Q: What does rev-vdW-DF2 give for solid Cu(C8H23Si3)(C11H20N2) (C8H23Si3 has SMILES CC[Si-]([Si](C)(C)C)[Si](C)(C)C, C11H20N2 has SMILES CC(C)(C)n1[c-][n+](C(C)(C)C)cc1) (molecular solid, space group: P-1, formula units per primitive cell: 2)?
A: The mean Cu-C bond length is 1.932 Å, the mean Cu-Si bond length is 2.274 Å, the shortest intermolecular H-H contact is 2.05 Å, the shortest intermolecular C-H contact is 2.68 Å, the shortest intermolecular Si-H contact is 3.20 Å and the shortest intermolecular Cu-C contact is 3.73 Å.